First-principles data

We ran rev-vdW-DF2 on the band of the symmetric W-O stretch of O bonded to C and two W (mixed with the Mo-C stretch of C bonded to Mo and O; 2 modes per cell) at the reacting site after the step Mo(CO)6 → Mo(CO)5* + CO* on bare W(110) (1.1 nm² cell) (remark: the product may have lower forms) and found that its average length of the bonds undergoing the stretching vibration is 2.137 Å.
We ran rev-vdW-DF2 on the band of the antisymmetric Si-C stretch of CH3 bonded to Si (mixed with the rock of CH3 bonded to Si; one mode per cell) at the reacting site after the step O-H* + SiMe3(NMe2) → O-SiMe3* + HNMe2 on α-quartz SiO2(10-10) with a vicinal OH density of 7.6 per nm² (A_cell = 1.3 nm²) (remark: the product may have lower forms) and found that its average length of the bonds undergoing the stretching vibration is 1.865 Å.
When the band of the Si-N stretch of NH2 bonded to Si (4 modes per cell) at the reacting site before the step N-H* + MoO2Cl2 → N-MoO2Cl* + HCl on Si(100)-(2×1):H,NH2 (one of each per dimer, NH2 at the same end of every dimer in a row) (A_cell = 1.2 nm²) is calculated with rev-vdW-DF2, the average length of the bonds undergoing the stretching vibration is 1.758 Å.
When the band of the C-C stretch of CH bonded to two C and Mo (mixed with the bend of CH bonded to two C and two Mo; C-C stretch of CH bonded to two C and two Mo; the 2nd highest in wavenumber of 3 such; one mode per cell) at the reacting site after the step C5H5* → C5H4* + H* (earlier: Cp is adsorbed alone) on bare (110)-oriented Mo (A_cell = 1.1 nm²) is calculated with r2SCAN+rVV10 (remark: the product may have lower forms), the average length of the bonds undergoing the stretching vibration is 1.433 Å, the Cartesian IFC between the bonded atoms in the bond direction is 25.6 eV/Å² and the fraction of the band's vibrational character from the assigned motion is 43 %.
When the band of the Hf-Cl stretch of Cl bonded to Hf (one mode per cell) at the reacting site before the step O-HfCl3* + H2O → O-HfCl2(OH)* + HCl (earlier: HfCl4 binds at O-H and loses Cl as HCl) on hydroxylated (-111) face of monoclinic-phase ZrO2 with bridge-bonded OH at an areal density of 4.5 nm⁻² (A_cell = 1.3 nm²) is calculated with rev-vdW-DF2, the average length of the bonds undergoing the stretching vibration is 2.390 Å.
We ran r2SCAN+rVV10 on the band of the N-H stretch of weakly hydrogen-bonded NH bonded to two Si (3 modes per cell) at the reacting site before the step N-H* + HfBr4 → N-HfBr3* + HBr on β-Si3N4(0001) with 6.0 NH2 and 6.0 NH per nm² (1.5 nm² cell) and found that its average length of the bonds undergoing the stretching vibration is 1.021 Å, its Cartesian IFC between the bonded atoms in the bond direction is 38.1 eV/Å² and its d(H···N) is 2.24 Å.
When the band of the Ga-O stretch of O bonded to Ga, Hf, In and Zn (mixed with the Zn-O stretch of O bonded to Ga, Hf, In and Zn; one mode per cell) at the reacting site after the step O-HfCl3* + H2O → O-HfCl2(OH)* + HCl (earlier: HfCl4 binds at O-H and loses Cl as HCl) on OH-terminated amorphous InGaZnO4 (6.9 OH nm⁻²) (A_cell = 1.2 nm²) is calculated with rev-vdW-DF2 (remark: one small patch, and a learned potential made the glass; other bonds also changed, which the equation doesn't show; the product may have lower forms), the average length of the bonds undergoing the stretching vibration is 1.947 Å.
When the band of the antisymmetric N-C stretch of CH3 bonded to N (one mode per cell) at the reacting site after the step SiMe3(NMe2) → SiMe3* + NMe2* on GaAs(110) (bare) (A_cell = 1.4 nm²) is calculated with rev-vdW-DF2 (remark: the product may have lower forms), the average length of the bonds undergoing the stretching vibration is 1.447 Å.
We ran r2SCAN+rVV10 on the band of the S-H stretch of weakly hydrogen-bonded SH2 bonded to Zn (one mode per cell) at the reacting site after the step S-H* + HfCl4 → S-HfCl3* + HCl on sphalerite-type ZnS(110) with a 2:1 mix of molecular and dissociated (SH + H) H2S, totaling one molecule per surface Zn (A_cell = 1.2 nm²) (remark: the product may have lower forms) and found that its average length of the bonds undergoing the stretching vibration is 1.361 Å, its Cartesian IFC between the bonded atoms in the bond direction is 21.5 eV/Å² and its d(H···S) is 2.45 Å.
When the band of the Mo-O stretch of O bonded to two Cu and Mo (one mode per cell) at the reacting site after the step MoO2Cl2 → MoO2Cl* + Cl* on bare (100)-oriented Cu (A_cell = 1.0 nm²) is calculated with rev-vdW-DF2 (remark: the product may have lower forms), the average length of the bonds undergoing the stretching vibration is 1.794 Å.
When the band of the C-C stretch of CH2 bonded to two C (mixed with the bend of CH bonded to two C and Ru; one mode per cell) at the reacting site after the step Ru(chd)(CO)3 → Ru(chd)(CO)2* + CO (chd = 1,3-cyclohexadiene) on hydroxylated α-Al2O3(0001), with 15.3 bridging OH per nm² (1.4 nm² cell) is calculated with rev-vdW-DF2 (remark: the product may have lower forms), the average length of the bonds undergoing the stretching vibration is 1.521 Å.
When the band of the Si-O stretch of O bonded to Hf and Si (one mode per cell) at the reacting site after the step O-H* + SiCl4 → O-SiCl3* + HCl on hydroxyl-terminated monoclinic HfO2(-111) with 2.3 terminal and 2.3 bridged OH per nm² (A_cell = 1.3 nm²) is calculated with r2SCAN+rVV10 (remark: the product may have lower forms), the average length of the bonds undergoing the stretching vibration is 1.629 Å and the Cartesian IFC between the bonded atoms in the bond direction is 24.9 eV/Å².